First-principles data

At the DFT (r2SCAN) level, CaSnF₆(100) (space group Fm-3m, no. 225) (terminated by F over CaSnF₄, from the bulk band edges) shows a VBM depth below vacuum of 10.50 eV.

According to DFT (r2SCAN), NiSi₃P₄(110) (space group I-42m, no. 121) (terminated by NiSiP₂ over Si₂P₂, from the bulk band edges) has a VBM depth below vacuum of 5.28 eV.

According to DFT (r2SCAN), barium sulfate(001) (space group Pnma, no. 62) (terminated by O over O and Ba, from the bulk band edges) has a VBM depth below vacuum of 7.26 eV.

According to hybrid DFT (HSE06), delta-germanium disulfide(101) (terminated by S over S and Ge, from the bulk band edges) has a VBM depth below vacuum of 7.07 eV.

According to DFT (r2SCAN), Ba₂Sn(100) (space group Pnma, no. 62) (terminated by Ba over Ba and 2 Sn, from the bulk band edges) has a VBM depth below vacuum of 1.93 eV.

According to DFT (r2SCAN), Mg₃Nb₆O₁₁(0001) (space group P-3m1, no. 164) (terminated by Mg over 3 O, from the bulk band edges) has a VBM depth below vacuum of 3.48 eV.

According to DFT (r2SCAN), KNaGeO₃(010) (space group Pna2₁, no. 33) (terminated by K over O, from the bulk band edges) has a VBM depth below vacuum of 3.80 eV.

According to r2SCAN+rVV10, the (001) surface of In3GaSb4 (space group I-42m) (ending in half a plane of In over 2 Sb, from the bulk band edges) has a VBM depth below vacuum of 4.42 eV.

According to DFT (r2SCAN), the (11-20) surface of ZnInGaO4 (space group R3m) (ending in ZnInGaO4 over ZnInGaO4, from the bulk band edges) has a VBM depth below vacuum of 6.10 eV.

At the DFT (r2SCAN) level, the (001) surface of SrHfV2O8 (space group C2/m) (ending in half a plane of Sr over O, from the bulk band edges) shows a VBM depth below vacuum of 5.72 eV.

At the r2SCAN+rVV10 level, Al₂Te₅(001) (space group C2/m, no. 12) (terminated by a half layer of Te over Te and AlTe, from the bulk band edges) shows a VBM depth below vacuum of 5.14 eV.

According to r2SCAN+U, the (01-12) surface of Cr2(SO4)3 (space group R-3) (ending in O over O and O, from the bulk band edges) has a VBM depth below vacuum of 8.69 eV.